First-principles data

Compound & Space group & System & Theory & Result \\
\hline
WNi3Cu2 & P4/mmm & on the lattice of WNi3Zn2 & GGA-PBEsol & phonon contribution to the basal-plane electrical resistivity at 300 K 14.62 μΩ cm; ρ$_{ph}$(300 K) along c 15.28 μΩ cm; e-ph coupling constant 0.291; electronic mean free path at T = 300 K 7.386 nm \\
Hf3SiO8 & Immm & - & TM & cell volume per atom 11.3 A^3/atom \\